Calculated properties

## orthorhombic dimanganese boride, (0 1 0) facet
r²SCAN results
workfunction: 3.86 eV

## thorium thallium carbide Th3TlC2 in P63/mmc
PBEsol results
E_f: -0.31 eV/atom

## BiInTe in P-3m1
r2SCAN+rVV10 results
theoretical density: 6.86 g/cm³
decomposition energy (negative if stable): 37 meV per atom
cohesive energy of the solid: 2.83 eV/atom
density of states at the Fermi energy: 0.04 per eV per atom

## Li2NaAsO4 in Pmn21
r²SCAN results
magnetic moment: 0.00 μB per atom

## Ti5RhSb2 in I4/mcm, (110) surface
r²SCAN results
surface energy γ: 1.27 J/m^2

## Hf7N8 in P-1, (11-1) surface
r²SCAN results
workfunction: 2.52 eV

## ordered ZnTe0.2Se0.8 in I-4m2
HSE06 results
calculated E_gap: 2.11 eV

## AlSiTe in R-3m, (0001) facet
r²SCAN results
ionization potential (IP): 5.06 eV